manganese(II) diarsenate (Mn2As2O7) [No. 12], (0 1 0) surface, Mn-terminated, with 2 O beneath by r2SCAN+U => Δz of surface Mn (positive away from the slab center) -0.29 Å
EuPdTl2 [Cmcm], (001) surface, ending in Tl over EuPd by DFT (r2SCAN) => Δz of surface Tl (positive away from the slab center) 0.00 Å
barium gadolinium chloride Ba2GdCl7 [No. 14], (0 0 1) surface, Cl-terminated, with Ba, Cl and Cl beneath by r2SCAN+rVV10 => Δz of surface Cl (positive away from the slab center) -0.05 Å
(0 0 1)-oriented orthorhombic tungsten monophosphide surface, P-terminated, with W beneath by DFT (r2SCAN) => Δz of surface P (positive away from the slab center) -0.04 Å
(1 1 0)-oriented CrSnGeO6 surface [No. 102], terminated by 2 O, with O beneath by r2SCAN+U => Δz of surface O (positive away from the slab center) -0.05 Å
barium calcium telluride Ba2CaTe3 [No. 164], (10-10) surface, terminated by Te (out of BaTe), with Ba (out of BaTe) and CaTe beneath by r2SCAN+rVV10 => Δz of surface Te (positive away from the slab center) -0.46 Å
Rb-Au compound RbAu5 [No. 191], (0001) surface, terminated by a half layer of RbAu2, with 3 Au beneath by DFT (r2SCAN) => Δz of surface Rb (positive away from the slab center) -0.02 Å, Δz of surface Au (positive away from the slab center) -0.09 Å
thallium palladium selenide Tl2PdSe2 [No. 55], (1 0 0) surface, Tl-terminated, with Se and Pd beneath by r2SCAN+rVV10 => Δz of surface Tl (positive away from the slab center) 0.18 Å
yttrium iridium oxide Y3IrO6 [No. 148], (10-11) surface, terminated by a half layer of Ir, with O and O beneath by DFT (r2SCAN) => Δz of surface Ir (positive away from the slab center) -0.96 Å
GeAsTe3 [P-31m], (0001) surface, ending in 3 Te over Ge by r2SCAN+rVV10 => Δz of surface Te (positive away from the slab center) 0.01 Å
barium vanadium selenide Ba3V2Se8 [No. 166], (01-15) surface, terminated by 3 Se, with Se beneath by r2SCAN+rVV10 => Δz of surface Se (positive away from the slab center) 0.03 Å
silver chromium sulfide AgCr2S4 [No. 227], (1 1 1) surface, terminated by a half layer of Cr, with Ag beneath by DFT (r2SCAN) => Δz of surface Cr (positive away from the slab center) -0.42 Å